amorphous HfO2 with 6.7 OH per 100 Å² of surface, reaction OctPO3H2* → OctPO3H2 at a full inhibitor layer of octylphosphonic acid (bound by OctPO3H2 + OH* → PC8H17O3* + H* + H2O; 5.0 per nm²), 1.19 nm² cell
functional: transition-state theory on HSE06-D3(BJ)//r2SCAN+rVV10
remark: r2SCAN+rVV10 missed its lab check on layers' densities and losses; from a constrained structure, not a true saddle; one patch of a glass that a learned potential made; the loss may only thin the layer; with estimated vibrations
log10 of the site-normalised net rate (s⁻¹) at 150 °C, parallel reactions not considered: -5.1
log10 of the site-normalised net rate (s⁻¹) at 250 °C, parallel reactions not considered: 0.4
log10 of the site-normalised net rate (s⁻¹) at 350 °C, parallel reactions not considered: 4.0
log10 of the site-normalised net rate (s⁻¹) at 450 °C, parallel reactions not considered: 6.7

amorphous SiO2 with 4.1 OH per 100 Å² of surface, reaction [C7H17NO2Si]H* + Ru(EtCp)2 → [C7H17NO2Si]Ru(EtCp)* + EtCpH (Ru(EtCp)2 = bis(ethylcyclopentadienyl)ruthenium) at a full inhibitor layer of (3-aminopropyl)triethoxysilane (bound by APTES + H* → SiC7H18NO2* + C2H6O; 1.4 per nm²), less one molecule per cell,, 1.45 nm² cell, gas at 10 Pa
functional: transition-state theory on rev-vdW-DF2//r2SCAN+rVV10
remark: not checked against measurements; an unconfirmed saddle; one patch of a glass that a learned potential made; other bonds change too; the separated products may be too high; the slab has a lower form; with estimated vibrations
log10 of the site-normalised net rate (s⁻¹) at 250 °C, parallel reactions not considered: -21.9
log10 of the site-normalised net rate (s⁻¹) at 350 °C, parallel reactions not considered: -18.8

bare TiN(100) surface, reaction Si2Cl6 → SiCl3* + SiCl3* at a full inhibitor layer of butanethiol (bound by BuSH → C4H9S* + ½ H2; 5.6 per nm²), less one molecule per cell,, 1.78 nm² cell, gas at 10 Pa
functional: transition-state theory on rev-vdW-DF2//r2SCAN+rVV10
remark: not checked against measurements; from a constrained structure, not a true saddle; the final products' energy is unknown; the reference layer relaxed to a lower form; with estimated vibrations
log10 of the site-normalised net rate (s⁻¹) at 250 °C, parallel reactions not considered: -31.4
log10 of the site-normalised net rate (s⁻¹) at 400 °C, parallel reactions not considered: -24.7
log10 of the site-normalised net rate (s⁻¹) at 550 °C, parallel reactions not considered: -20.4